Calculated properties

Task: estimate the PBEsol + non-self-consistent spin-orbit coupling on rescaled r²SCAN geometries result for a freestanding 0.45 nm thick membrane with (110) surface orientation, made of MoSi<sub>2</sub> (I4/mmm) (d = 2 ML, current parallel to [1-1-1], T = 300 K) (remark: not checked against measurements).
Answer: ballistic electrical conductance per unit width with a rigid -0.2 eV shift of the Fermi level 6.26 G₀/nm, ballistic electrical conductance per unit width with a rigid -0.1 eV shift of the Fermi level 5.31 G₀/nm, ballistic electrical conductance per unit width with a rigid +0.1 eV shift of the Fermi level 3.75 G₀/nm and ballistic electrical conductance per unit width with a rigid +0.2 eV shift of the Fermi level 4.07 G₀/nm

Q: What does LAK ΔSCF on r²SCAN geometries give for an O atom (bonded to 1 Si at 1.67 Å and 2 Hf at 2.11 to 2.28 Å; bonded to the added Si; 2.0 Å into the monoclinic HfO2(010) from the electrode's outer plane) at Si on Ti's site (0.4 Å outside the electrode's outer plane) in a stack of TiN(001)/monoclinic HfO<sub>2</sub>(010)/TiN(001) capacitor with excess oxygen (3.7 atoms/nm²) (remark: atoms' shifts narrowly missed their lab check; one small model of the interface; the shift's zero is unsure by a few tenths of an eV)?
A: The oxygen 1s core-electron binding energy relative to its average between 3 and 5.5 Å from the metal in defect-free monoclinic HfO<sub>2</sub>(010) is 0.67 eV.

Q: What does LC-ωPBE-D3(BJ)/SMD//B3LYP-D4 with no outer waters give for the aqueous conversion of [Cd(C2O4)(H2O)4] (octahedral, singlet, ligand bound by 2 carboxyl O) to [Cd(C2O4)(H2O)3] (trigonal bipyramidal, singlet, ligand bound by 2 carboxyl O) (balanced by liquid water; ligand, in any protonation state: oxalate) (remark: not checked against measurements)?
A: The standard ΔG at 25 °C is 1.4 kJ/mol.

Task: estimate the DFT-PBEsol result for the nonpolar orthorhombic Pbcn polymorph of HfO<sub>2</sub> in which Al occupies 3.12% of the metal positions and F occupies 1.56% of the anion positions (zero stress, one Hf<sub>31</sub>AlO<sub>63</sub>F special quasirandom structure (SQS)) (remark: not checked against measurements).
Answer: shortest pseudocubic lattice parameter 4.895 angstrom, second-longest pseudocubic lattice parameter 5.185 angstrom and length of the longest pseudocubic cell edge 5.701 angstrom

Task: estimate the DFT-r2SCAN result for a Zn atom (bonded to 5 O; 3.87 Å from the defect) at an O vacancy (charge 0; the missing O was bonded to 1 In and 3 Zn; nearest metals In at 1.7 Å, Zn at 1.7 Å, Zn at 1.7 Å, Zn at 2.6 Å and Zn at 3.3 Å) in amorphous In-Zn-O with In:Zn = 1:1 (remark: not checked against measurements; a learned potential made the glass; with the core hole its sign may differ).
Answer: Zn 1s binding energy shift in the initial-state approximation, relative to the Zn mean in the pristine film -0.34 eV and initial-state chemical shift of the Zn 1s XPS binding energy from the same atom's defect-free value 0.03 eV

Task: estimate the LAK on r²SCAN geometries result for an O atom (bonded to 2 In and 1 Ga; 3.19 Å from the defect) at an O vacancy (charge 0; the missing O was bonded to 1 In, 1 Ga and 1 Zn; nearest metals Zn at 1.5 Å, Ga at 1.6 Å, In at 2.5 Å, Ga at 3.1 Å and Ga at 3.1 Å) in In-Ga-Zn oxide (amorphous, 1:3:2 metal atomic ratio) (remark: such values missed their lab check; a learned potential made the glass).
Answer: ¹⁷O quadrupolar coupling constant C_Q 4.72 MHz

Task: estimate the r²SCAN + a Boltzmann size-effect model result for L10 TiGa (P4/mmm) ((110) top surface, current along [001], single crystal with fully diffuse surfaces) (remark: not checked against measurements; its bulk resistivity comes from a calculation that missed its lab check).
Answer: electrical resistivity as a 5 nm thin film at 295 K 38.5 micro-ohm cm, electrical resistivity as a 10 nm thin film at 295 K 31.7 micro-ohm cm and electrical resistivity as a 20 nm thin film at 295 K 28.0 micro-ohm cm

Task: estimate the rev-vdW-DF2 result for a single Cu impurity on a lattice site in the uppermost plane of the stepped (321) surface of Mo (remark: run without spin, though it may be magnetic).
Answer: Δz of Cu from the topmost clean-surface atoms (positive outward) -0.02 angstrom, distance of Cu from the ideal lattice position 0.05 angstrom, Cu–Mo NN distance 2.55 angstrom, partial charge on Cu from Bader analysis -0.40 e and greatest distance moved by a host atom 0.08 angstrom

Task: estimate the DFT-HSE06 result for vanadium (V, which isn't a vacancy) on Si's site in diamond cubic Si (Fd-3m) (charge 0, spin 1/2, about D2d symmetry, nucleus: Si with 4 Si at 2.35 to 2.36 Å, 5.98 Å from the atom with the most spin, mean of 8 alike) (remark: the ground state is unsure; sensitive to the k-mesh).
Answer: Voronoi atomic spin population ρ -0.008 electrons, N<sub>s</sub>↑ − N<sub>s</sub>↓ in the atom's PAW sphere -0.001 electrons and PAW-sphere p spin population of the atom -0.003 electrons

Q: What does PBEsol ΔSCF on r²SCAN geometries give for nitrogen at the oxygen position neighboring nitrogen at the oxygen position in sapphire (Al<sub>2</sub>O<sub>3</sub>) (charge 0, atom: N with 1 N at 1.72 Å and 4 Al at 1.89 to 2.18 Å, part of the defect) (remark: such values missed their lab check)?
A: The N 1s XPS chemical shift vs. N on the O site (q = -1) is 2.91 eV.

Task: estimate the ωB97M-V without VV10//ωB97X-D3(BJ) result for gaseous MoO2(OH) (name: hydroxodioxomolybdenum).
Answer: dipole moment μ 3.35 D

Task: estimate the CCSD(T)//ωB97X-D3(BJ) result for the gas-phase dissociation AlCl2(OMe) → AlCl(OMe) + Cl (remark: not checked against measurements).
Answer: 0 K bond dissociation energy 5.04 eV

Task: estimate the rev-vdW-DF2 result for CH<sub>3</sub>C(CH)OH/NiSi<sub>2</sub>(111) (Si-terminated).
Answer: net Bader charge of the adsorbate -0.68 e, adsorption-induced work function shift Δφ for a surface area of 1.15 nm² per adsorbate -0.24 eV and highest adsorbate normal-mode frequency (harmonic approximation) 3327 cm-1

Task: estimate the harmonic transition-state theory on optB88-vdW//rev-vdW-DF2 result for the reaction BHOC(CF3)(CHC(CF3)(O))* → BOC(CF3)(CHC(CF3)(O))* + H* on Cu(111) (remark: the same calculation in rev-vdW-DF2 missed its lab check on barriers).
Answer: base-10 logarithm of the forward reaction rate constant in s⁻¹ at 200 °C 8.6, base-10 logarithm of the forward reaction rate constant in s⁻¹ at 300 °C 9.6, base-10 logarithm of the forward reaction rate constant in s⁻¹ at 400 °C 10.3 and log10 k<sub>b</sub> (s⁻¹ per site, unit coverages) at 300 °C 9.8

Q: What does HSE06 on r²SCAN+rVV10 geometries give for a slab model of the monoclinic Hf<sub>0.5</sub>Zr<sub>0.5</sub>O<sub>2</sub> (001) surface (P21/c, free-standing, 4 cation layers) (2 H<sub>2</sub>O adsorbed on each side of the slab per 27 Å² cell, alternating Hf and Zr cation planes) (remark: not checked against measurements; sensitive to the arrangement of H; the k-mesh can miss a band edge)?
A: The ionisation energy I measured to the upper of the slab's two vacuum levels is 7.27 eV, the ionisation energy on the lower-vacuum-level side is 7.10 eV, the electron affinity referenced to the higher of the slab's two vacuum levels is 1.69 eV, the electron affinity E<sub>ea</sub> of the termination with the lower vacuum energy is 1.51 eV and the theoretical energy band gap (counting any surface states) is 5.58 eV.

Q: What does HSE06 ΔSCF on r²SCAN+rVV10 geometries give for a C atom (in C7H18NSi, which has no bond to the surface; bonded to 2 H and 2 C; one of 2 alike) of reacted trimethyl(pyrrolidino)silane (turned into C7H18NSi (with H from the slab, with no bond to the surface)) on a-SiO<sub>2</sub> (4.1 OH/nm²) (adsorbate coverage of 0.69 per nm²) (remark: its lab check passed, but had no case like this; one small patch, and a learned potential made the glass; the surface is metastable, as it has a lower form; other products may be lower)?
A: The C 1s XPS binding energy referred to the vacuum level of the surface before adsorption and calibrated to a single measured peak is 290.62 eV.